Simulation summary

r2SCAN run on carbon substituting for silicon at the Σ5 (310)[001] symmetric tilt grain boundary in fluorite NiSi2, replacing the most tightly squeezed silicon atom, one solute atom for every 0.92 nm² (remark: not checked against measurements; the solute relaxes over 1 Å off that site) finished: E_seg vs. substitutional solute in bulk NiSi2 (E_seg < 0: segregation favored) = 0.28 eV